Relaxed structures from a DFT study of the gas-phase oxidative addition NbHCp2 + N2H4 → NbH(NH2)2Cp2

They can include metastable forms and fragments. Learned potentials proposed many of the starting structures.

A free molecule (10 C, 15 H, 2 N and 1 Nb atoms, singlet), relaxed in ωB97X-D3(BJ):
28
pbc="F F F"
Nb 0.231 0.071 0.051
C -0.275 2.466 0.136
H 0.568 3.149 0.21
C -0.846 1.981 -1.058
H -0.537 2.232 -2.069
C -1.858 1.045 -0.722
H -2.467 0.492 -1.434
C -1.926 0.976 0.692
H -2.619 0.369 1.271
C -0.935 1.841 1.229
H -0.753 2.034 2.284
C -0.077 -2.193 -0.854
H -0.057 -2.304 -1.936
C -1.223 -1.948 -0.074
H -2.24 -1.855 -0.448
C -0.805 -1.767 1.27
H -1.444 -1.553 2.125
C 0.604 -1.96 1.326
H 1.221 -1.913 2.22
C 1.054 -2.204 0.011
H 2.092 -2.332 -0.291
H 0.739 0.344 1.67
N 0.93 0.102 -1.982
H 1.707 -0.542 -2.101
H 1.322 1.006 -2.231
N 2.178 0.684 0.222
H 2.656 0.941 1.07
H 2.761 0.838 -0.587

The reactants' complex (10 C, 15 H, 2 N and 1 Nb atoms, triplet), relaxed in ωB97X-D3(BJ):
28
pbc="F F F"
Nb -0.572 0.184 0.036
C -0.062 -0.173 2.314
H -0.04 -1.182 2.726
C -1.204 0.682 2.255
H -2.205 0.439 2.61
C -0.801 1.915 1.671
H -1.437 2.782 1.494
C 0.583 1.815 1.365
H 1.193 2.597 0.918
C 1.046 0.531 1.768
H 2.071 0.174 1.672
C -2.564 -1.006 -0.4
H -3.423 -0.904 0.264
C -1.514 -1.962 -0.271
H -1.43 -2.719 0.508
C -0.609 -1.772 -1.353
H 0.285 -2.363 -1.552
C -1.096 -0.692 -2.138
H -0.631 -0.299 -3.041
C -2.307 -0.222 -1.559
H -2.926 0.59 -1.939
H 0.361 1.178 -1.121
N 3.296 0.609 -0.725
H 2.518 1.265 -0.744
H 4.005 0.949 -1.363
N 2.861 -0.663 -1.212
H 2.574 -1.208 -0.406
H 2.026 -0.545 -1.78
